Computed values

[DFT (PBE)] Ga3PAsSb(11-20) in P3m1, trigonal, d_slab = 4.1 Å: surface energy σ = 0.37 J m⁻²
[DFT (PBE)] MoSi2-type Au2Al: a-axis lattice constant = 3.060 Å, c-axis lattice parameter = 10.85 Å
[AM05] PbSnSe2 in P4/mmm, tetragonal: average volume per atom = 27.6 Å^3/atom
[SCAN] face-centered cubic Ac, substitutional Cs, 12.5% Cs-doped: electronic DOS in a window of about ±0.4 eV centered on the Fermi energy = 1.568 states/eV per atom